Simulation summary

With HSE06, we obtain for the S_O–Sn_Si center in low quartz (silicon dioxide) (net spin moment: 0 μB for charge 0, 1 μB for charge -1) (remark: such values missed their lab check) a relaxation energy (charge 0, from the geometry of charge -1) of 1.83 eV and a relaxation energy (charge -1, from the geometry of charge 0) of 1.70 eV. Calculations on the point defect Ni_i in alpha-aluminium oxide (net spin moment: 1 μB for charge +1, 0 μB for charge 0) with r2SCAN (remark: such values missed their lab check) yield a relaxation energy (charge +1, from the geometry of charge 0) of 2.22 eV and a relaxation energy (charge 0, from the geometry of charge +1) of 2.11 eV. Calculations on vanadium (V, which isn't a vacancy) on Zr's site in monoclinic ZrO2 in P21/c (net spin 2 μB at charge -1 and 3 μB at charge -2) with DD-r2SCAN (remark: such values missed their lab check) yield a relaxation energy (charge -1, from the geometry of charge -2) of 1.08 eV, a Huang Rhys factor (charge -1, from the geometry of charge -2) of 22, an effective phonon energy (charge -1, along the -1/-2 configuration coordinate) of 42 meV, a relaxation energy (charge -2, from the geometry of charge -1) of 1.12 eV, a Huang Rhys factor (charge -2, from the geometry of charge -1) of 25 and an effective phonon energy (charge -2, along the -1/-2 configuration coordinate) of 39 meV. With r2SCAN, we obtain for Mo on Ti's site in rutile TiO2 in P42/mnm (net spin 1 μB at charge +1 and 2 μB at charge 0) (remark: depends on the cell's size; from an extrapolated curve; such values missed their lab check) a relaxation energy (charge 0, from the geometry of charge +1) of 0.58 eV and a Huang Rhys factor (charge 0, from the geometry of charge +1) of 17. Calculations on the point defect Au_Hf in hafnium zirconate in Pc, No. 7 (net spin moment: 0 μB for charge -3, 1 μB for charge -4) with DD-r2SCAN (remark: it has rearranged away from the named sites; one charge is never the lowest (negative U); such values missed their lab check) yield a relaxation energy (charge -3, from the geometry of charge -4) of 1.57 eV, a Huang Rhys factor (charge -3, from the geometry of charge -4) of 95, an effective phonon energy (charge -3, along the -3/-4 configuration coordinate) of 14 meV and an effective phonon energy (charge -4, along the -3/-4 configuration coordinate) of 18 meV. Calculations on the point defect V_N in h-boron nitride (net spin moment: 0 μB for charge +1, 1 μB for charge 0) with HSE06 (remark: such values missed their lab check) yield a relaxation energy (charge +1, from the geometry of charge 0) of 0.89 eV, a Huang Rhys factor (charge +1, from the geometry of charge 0) of 17, an effective phonon energy (charge +1, along the +1/0 configuration coordinate) of 47 meV, a relaxation energy (charge 0, from the geometry of charge +1) of 0.56 eV, a Huang Rhys factor (charge 0, from the geometry of charge +1) of 11 and an effective phonon energy (charge 0, along the +1/0 configuration coordinate) of 42 meV. With HSE06, we obtain for the V_Ge–V_Ge center in germanium (net spin moment: 2 μB for charge -2, 1 μB for charge -3) (remark: the spin is unsure; a lower electronic state was found; less sure for a partly filled level; such values missed their lab check) a relaxation energy (charge -2, from the geometry of charge -3) of 0.05 eV, a Huang Rhys factor (charge -2, from the geometry of charge -3) of 6.0, an effective phonon energy (charge -2, along the -2/-3 configuration coordinate) of 9 meV, a relaxation energy (charge -3, from the geometry of charge -2) of 0.06 eV, a Huang Rhys factor (charge -3, from the geometry of charge -2) of 7.6 and an effective phonon energy (charge -3, along the -2/-3 configuration coordinate) of 8 meV. With HSE06, we obtain for Sn on Ga's site next to a vacancy of As in zinc-blende GaAs in F-43m (net spin 0 μB at charge +2 and 1 μB at charge +1) (remark: one charge is never the lowest (negative U); such values missed their lab check) a relaxation energy (charge +2, from the geometry of charge +1) of 0.35 eV, a Huang Rhys factor (charge +2, from the geometry of charge +1) of 31, an effective phonon energy (charge +2, along the +2/+1 configuration coordinate) of 11 meV, a relaxation energy (charge +1, from the geometry of charge +2) of 0.46 eV, a Huang Rhys factor (charge +1, from the geometry of charge +2) of 36 and an effective phonon energy (charge +1, along the +2/+1 configuration coordinate) of 13 meV.